{"formula": "Mg3BiN", "sg": "Pm-3m, #221", "case": "Bi interstitial", "xc": "r2SCAN with HSE06 band edges", "remark": "further charges may be stable", "zero phonon line (hole capture at charge +2) [eV]": 0.76, "relaxation energy (hole capture at charge +2) [eV]": 0.26, "mean phonon energy (hole capture at charge +2) [meV]": 38, "lower bound on the Huang Rhys factor (hole capture at charge +2)": 6.9, "classical barrier to nonradiative capture (hole capture at charge +2) [eV]": 0.24, "emission peak if radiative (hole capture at charge +2) [eV]": 0.50}
{"formula": "Ag2CuSbS4", "sg": "I-42m", "case": "(110) surface, ending in CuSbS2 over Ag2S2", "xc": "r²SCAN", "work function [eV]": 5.66}
{"formula": "alpha-quartz SiO2", "sg": "P3221, #154", "case": "complex of Li at an interstitial site and C replacing O", "xc": "HSE", "net spin moment (charge 0) [μB]": 1, "net spin moment (charge -1) [μB]": 0}
{"formula": "Nb3Si", "sg": "I-4, #82", "case": "(101) face, terminated by Nb over Si", "xc": "r²SCAN", "work function [eV]": 3.89}
{"formula": "Y2Fe17C3", "sg": "R-3m, #166", "case": "(10-11) face, terminated by a half layer of Fe over Fe and Fe4C", "xc": "r²SCAN", "work function [eV]": 4.16}
{"formula": "Sr7GeN6", "sg": "Pbcn, #60", "case": "H at an interstitial site", "xc": "HSE", "remark": "further charges may be stable", "transition level above valence band (+1/-1) [eV]": 2.06, "transition level below conduction band (+1/-1) [eV]": 0.10}
{"formula": "CaAl2Si2-type BaMg2As2", "sg": "P-3m1", "case": "As vacancy", "xc": "r2SCAN+rVV10 with HSE06 band edges", "remark": "further charges may be stable", "zero phonon line (electron capture at charge +2) [eV]": 1.24, "relaxation energy (electron capture at charge +2) [eV]": 0.37, "mean phonon energy (electron capture at charge +2) [meV]": 23, "lower bound on the Huang Rhys factor (electron capture at charge +2)": 15.6, "classical barrier to nonradiative capture (electron capture at charge +2) [eV]": 0.52, "emission peak if radiative (electron capture at charge +2) [eV]": 0.87}
{"formula": "ErBi2O4Cl", "sg": "P4/mmm, #123", "case": "O vacancy", "xc": "r2SCAN with HSE06 band edges", "remark": "further charges may be stable", "unpaired electrons (charge +2)": 0.00, "unpaired electrons (charge +1)": 1}
{"formula": "V5Ge", "sg": "Cmmm, #65", "case": "(110) face, terminated by V over V, V, V and V", "xc": "r²SCAN", "work function [eV]": 3.92}
{"formula": "zinc blende ZnO", "case": "(110) face, terminated by ZnO over ZnO, from the bulk band edges", "xc": "HSE", "ionization potential [eV]": 6.96, "measured": "ZnO (P63mc): ionisation energy 7.92 eV"}
{"formula": "GdTi0.25Mn0.75O3", "sg": "Pnma", "case": "random alloy", "xc": "r2SCAN+U", "volume [Å³/atom]": 11.8}
{"formula": "ZnTe", "case": "interstitial Be diffusion, zinc-blende, q=+2", "xc": "r²SCAN", "remark": "this method missed its lab check", "migration barrier (in all three dimensions) [eV]": 0.72}